DFT results

* Ti₃TaSn₂ (P3̄m1, No. 164), (101̄0) slab, film thickness 8.1 Å: r2SCAN+SOC work function φ 4.25 eV
* AgCu (P4/nmm, No. 129), (101) slab, film thickness 8.3 Å: HSE06 (remark: doubtful: it includes the strain energy of another functional's geometry) specific surface energy 1.07 J/m²
* ZrSnSe₄ (Cmc2₁, No. 36), 2D sheet, 2L: HSE06+D3(BJ) calculated Eg 1.26 eV
* BaIrPtO6 (P312), neutral Pt interstitial, 27-atom cell: r2SCAN total spin moment ms of the cell 5 μ_B, maximum local spin moment 0.704 μ_B